DFT results

| Formula | Space group | Case | Method | Remark | Isotropic component of the phosphorus-31 hyperfine tensor [MHz] | ³¹P anisotropic hyperfine coupling constant b (A∥ = a + 2b) [MHz] |
|---|---|---|---|---|---|---|
| InP | - | Ga_P defect, charge +3, spin 1/2, about Cs symmetry, nucleus: P with 4 In at 2.51 to 2.58 Å, 4.52 Å from the atom with the most spin, mean of 2 alike | HSE06 | this charge is never the stable one; the isotropic part lacks core polarization | 33.8 | 15.7 |
| GaP | - | N_P–Va_Ga center, charge -2, spin 1/2, about C1 symmetry, nucleus: P with 4 Ga at 2.36 to 2.41 Å, 3.96 Å from the atom with the most spin | PBEsol on HSE06 geometries | the isotropic part lacks core polarization; in a test radical the isotropic part was over 25% off the all-electron value | 34.9 | 15.9 |
| hafnon (HfSiO4) | - | P_Si–Ti_Hf center, charge -3, spin 1, about C1 symmetry, nucleus: P with 3 O at 1.56 to 1.60 Å and 1 Si at 2.33 Å, part of the defect, 2.88 Å from the atom with the most spin | r²SCAN on HSE06 geometries | the isotropic part lacks core polarization | 2.52 | 1.99 |
| orthorhombic Si2N2O | Cmc2_1 | P_Si–P_Si center, charge -1, spin 1/2, about C1 symmetry, nucleus: P with 3 N at 1.53 to 1.69 Å and 1 O at 1.59 Å, part of the defect, 4.84 Å from the atom with the most spin | HSE06 | this charge is never the stable one; the isotropic part lacks core polarization | -0.28 | 0.24 |